Simulation summary

| Crystal | Symmetry | Case | Method | Remark | Result |
|---|---|---|---|---|---|
| CoMnScSi2 | P4/nmm | - | r2SCAN | - | density 5.09 g/cm³; energy above competing phases 1 meV/atom; cohesive energy 4.91 eV/atom; states at Fermi level 0.41 per eV per atom |
| Fe6CN3 | P1 | - | r2SCAN | - | bulk modulus 138 GPa |
| CsCr3O8 | P-3 | - | r2SCAN+U | the magnetic order is undecided | net magnetic moment 0.25 μB/atom |
| SnZrBaO5 | R3m | - | r2SCAN | - | formation energy -2.90 eV/atom |
| Pd3Ca5Te2 | Cmcm | - | r2SCAN | - | density 4.72 g/cm³; cohesive energy 3.84 eV/atom; states at Fermi level 0.287 per eV per atom |
| Pt4Ge | P4/mmm | - | r2SCAN | the magnetic order is undecided | largest atomic moment 0.24 μB; magnetisation 0.04 T; size of the spin polarisation at Fermi level 13 %; lead of parallel spins over the best other order 0.0 meV per magnetic atom |
| SrLaFeMoO6 | P21 | - | r2SCAN+U | - | volume 12.7 Å³/atom |
| Li3AlF6 | C2/m | (001) surface | r2SCAN | perhaps lowered by a distortion | surface energy 0.35 J/m2 |